Computed values

Compound & System & Functional & Remark & Result \\
\hline
bare Ru(0001) surface & dicarbonyl(cyclopentadienyl)cobalt adsorbed on a full inhibitor layer of aniline (bound by aniline → C6H6N* + ½ H2; 1.9 per nm²), less one molecule per cell,, in-plane cell area 1.57 nm² & transition-state theory on optB88-vdW//r²SCAN+rVV10 & not checked against measurements; with estimated vibrations & E_a(molecular desorption, 250 °C) in the Arrhenius rate law 3.27 eV; 150 °C rate constant for desorption as the intact molecule, as log10(k/s⁻¹) -20.4; 250 °C rate constant for desorption as the intact molecule, as log10(k/s⁻¹) -12.9; 350 °C rate constant for desorption as the intact molecule, as log10(k/s⁻¹) -7.9 \\
non-crystalline SiO2 with 4.1 surface OH groups per square nanometer & MoO2Cl2 adsorbed on a full inhibitor layer of dichlorodimethylsilane (bound by SiMe2Cl2 + H* → SiC2H6Cl* + HCl; 2.8 per nm²), less one molecule per cell,, in-plane cell area 1.45 nm² & transition-state theory on optB88-vdW//r²SCAN+rVV10 & not checked against measurements; one patch of a glass that a learned potential made; the slab has a lower form; with estimated vibrations & E_a(molecular desorption, 400 °C) in the Arrhenius rate law 0.75 eV; 250 °C rate constant for desorption as the intact molecule, as log10(k/s⁻¹) 10.3; 400 °C rate constant for desorption as the intact molecule, as log10(k/s⁻¹) 12.0; 550 °C rate constant for desorption as the intact molecule, as log10(k/s⁻¹) 13.0 \\
hydroxylated m-ZrO2(-111), bridging OH coverage 4.5 nm⁻² & HfCl4 adsorbed on a full inhibitor layer of butanal (bound by butanal + H* → C4H9O*; 3.0 per nm²), less one molecule per cell,, in-plane cell area 1.33 nm² & transition-state theory on r²SCAN+rVV10 & not checked against measurements; with estimated vibrations & E_a(molecular desorption, 250 °C) in the Arrhenius rate law 2.83 eV; log10(A_des / s⁻¹) for molecular desorption at 250 °C 17.3; 150 °C rate constant for desorption as the intact molecule, as log10(k/s⁻¹) -16.4; 250 °C rate constant for desorption as the intact molecule, as log10(k/s⁻¹) -10.0; 350 °C rate constant for desorption as the intact molecule, as log10(k/s⁻¹) -5.6 \\
clean TiN(100) & MoCl5 adsorbed, in-plane cell area 1.16 nm² & transition-state theory on rev-vdW-DF2//r²SCAN+rVV10 & not checked against measurements & E_a(molecular desorption, 250 °C) in the Arrhenius rate law 5.58 eV; 150 °C rate constant for desorption as the intact molecule, as log10(k/s⁻¹) -47.3; 250 °C rate constant for desorption as the intact molecule, as log10(k/s⁻¹) -34.6; 350 °C rate constant for desorption as the intact molecule, as log10(k/s⁻¹) -26.0; 450 °C rate constant for desorption as the intact molecule, as log10(k/s⁻¹) -19.8 \\
bare Mo(110) surface & MoO2Cl2 adsorbed on a full inhibitor layer of HCOOH (bound by HCOOH → CHO2* + ½ H2; 7.2 per nm²), less one molecule per cell,, in-plane cell area 1.54 nm² & transition-state theory on r²SCAN+rVV10 & not checked against measurements; with estimated vibrations & E_a(molecular desorption, 400 °C) in the Arrhenius rate law 2.12 eV; log10(A_des / s⁻¹) for molecular desorption at 400 °C 18.2; 250 °C rate constant for desorption as the intact molecule, as log10(k/s⁻¹) -2.3; 400 °C rate constant for desorption as the intact molecule, as log10(k/s⁻¹) 2.3; 550 °C rate constant for desorption as the intact molecule, as log10(k/s⁻¹) 5.2 \\
NH2/NH-terminated amorphous Si3N4 (4.3 NH2/nm², 4.3 NH/nm²) & bis(acetylacetonato)dioxomolybdenum adsorbed on a full inhibitor layer of acetylacetone (enol) (bound by Hacac + NH2* → C5H7O2* + NH3; 3.4 per nm²), in-plane cell area 1.16 nm² & transition-state theory on optB88-vdW//r²SCAN+rVV10 & not checked against measurements; crowded by its periodic images; one patch of a glass that a learned potential made; the slab has a lower form; with estimated vibrations & E_a(molecular desorption, 250 °C) in the Arrhenius rate law 1.22 eV; 150 °C rate constant for desorption as the intact molecule, as log10(k/s⁻¹) 4.0; 250 °C rate constant for desorption as the intact molecule, as log10(k/s⁻¹) 6.8; 350 °C rate constant for desorption as the intact molecule, as log10(k/s⁻¹) 8.7 \\
bare W(110) surface & tetrakis(tert-butoxo)hafnium adsorbed on a full inhibitor layer of butanal (bound by butanal → C4H7O* + ½ H2; 4.0 per nm²), less one molecule per cell,, in-plane cell area 1.48 nm² & transition-state theory on optB88-vdW//r²SCAN+rVV10 & not checked against measurements; with estimated vibrations & E_a(molecular desorption, 250 °C) in the Arrhenius rate law 1.33 eV; 150 °C rate constant for desorption as the intact molecule, as log10(k/s⁻¹) 4.9; 250 °C rate constant for desorption as the intact molecule, as log10(k/s⁻¹) 8.0; 350 °C rate constant for desorption as the intact molecule, as log10(k/s⁻¹) 10.0 \\
non-crystalline HfO2 with 6.7 surface OH groups per square nanometer & (cyclopentadienyl)tris(dimethylamido)hafnium adsorbed on a full inhibitor layer of butyl(dimethylamino)dimethylsilane (bound by SiMe2(nBu)(NMe2) + H* → SiC6H15* + C2H7N; 2.5 per nm²), in-plane cell area 1.19 nm² & transition-state theory on optB88-vdW//r²SCAN+rVV10 & not checked against measurements; one patch of a glass that a learned potential made; with estimated vibrations & E_a(molecular desorption, 250 °C) in the Arrhenius rate law 0.95 eV; 150 °C rate constant for desorption as the intact molecule, as log10(k/s⁻¹) 7.7; 250 °C rate constant for desorption as the intact molecule, as log10(k/s⁻¹) 9.9; 350 °C rate constant for desorption as the intact molecule, as log10(k/s⁻¹) 11.4 \\